Computed values

According to HSE03, Ba₃Ca₃Bi₂SbH₃ (R32) (at 4 GPa) has a volume per atom of 26 Å³ per atom.

According to hybrid DFT (HSE06), AlB₂N₃ (P3m1) (uniaxially strained by +0.5% along [112̄0]) has a calculated minimum direct energy gap of 5.727 eV.

According to r²SCAN+rVV10, Hf8CoRhZn2 (I4/mmm) has a formation energy per atom of -0.3 eV/atom.

At the PET-OMat-S (machine-learned potential) level, NaLi2P (R3m) shows a volume per atom of 20 Å³ per atom.